Computed values

r²SCAN predicts that BaCu2InSe3S (Cm) has a formation energy of -0.9 eV per atom. HSE predicts that Sc2Mn2Fe3CoC2 (Fmmm) (remark: doubtful: it includes the strain energy of another functional's geometry) has a formation energy of 0.2 eV per atom. r²SCAN gives PtAgGa2 (Pmc21) a formation energy of -0.4 eV per atom. HSE06+D3(BJ) predicts that monoclinic ZrHf2Se5S (Cm) (remark: doubtful: it includes the strain energy of another functional's geometry) has a formation energy of -1.6 eV per atom. r²SCAN gives HfPtSi (P21/m) a formation energy of -1.2 eV per atom. WC gives orthorhombic BaHfSe3 (Cmcm) (remark: doubtful: it includes the strain energy of another functional's geometry) a formation energy of -1.6 eV per atom. PET-OMat-S (machine-learned potential) predicts that tetragonal Ba3PbCa4Te8 (I4/mmm) has a formation energy of -1.5 eV per atom. r2SCAN+rVV10 predicts that trigonal Ca2MgS3 (P-3m1) has a formation energy of -2.3 eV per atom. HSE gives monoclinic K2Na2CuPdS4 (Cm) (remark: doubtful: it includes the strain energy of another functional's geometry) a formation energy of -0.9 eV per atom. MACE-MPA-0+D3(BJ) (machine-learned potential) gives trigonal TiSiC2 (P3m1) a formation energy of -0.1 eV per atom. GGA-PBEsol predicts that hexagonal ScCuGe (P-62m) has a formation energy of -0.7 eV per atom. r2SCAN+rVV10 predicts that orthorhombic Rb2MgHF3 (Immm) has a formation energy of -2.6 eV per atom. GGA-PBEsol gives tetragonal Mn3Co7 (P4/mmm) (remark: not the ground state; doubtful) a formation energy of 0.0 eV per atom. MACE-MPA-0 (machine-learned potential) gives Ba2Sr2Au2O (I4/mmm) a formation energy of -1.1 eV per atom. HSE predicts that tetragonal ZrTiN2 (I4_1/amd) (remark: doubtful: it includes the strain energy of another functional's geometry) has a formation energy of -1.8 eV per atom. r2SCAN+D3(BJ)+SOC predicts that monoclinic Zr2TiSe3Te3 (Cm) (remark: doubtful: it includes the strain energy of another functional's geometry) has a formation energy of -1.2 eV per atom.